Simulation summary

With DFT-r2SCAN, we obtain for S3 Te4 Zn7 (R3m, No. 160) a mean electron effective mass of 0.16 m_e.
With DFT (LDA), we obtain for C4H12I4N2 (P-1, No. 2) a mean electron effective mass of 1.27 m_e.
With DFT-PBEsol, we obtain for Ga1 O3 Sb1 (Cm, No. 8) a mean electron effective mass of 0.45 m_e.
Calculations on Li3 Nb1 S2 Se2 (Cmm2, No. 35) (biaxially strained by -0.8% in the (100) plane) with DFT-HSE06 (remark: doubtful) yield a mean electron effective mass of 1.66 m_e.
Calculations on C4MnNS5 (C2/c) (at 2 GPa) with rVV10 yield a mean electron effective mass of 2.02 m_e.
Calculations on Al2 N7 Sc2 Y3 (I4/mmm, No. 139) with DFT-r2SCAN yield a mean electron effective mass of 0.24 m_e.
Calculations on C6H4FNO2 (P1, No. 1) (under 2 GPa) with DFT (LDA) yield a mean electron effective mass of 1.84 m_e.
Calculations on MnTcF6 (Fm-3m) (spins ferromagnetic) with DFT-PBEsol yield a mean electron effective mass of 3.54 m_e.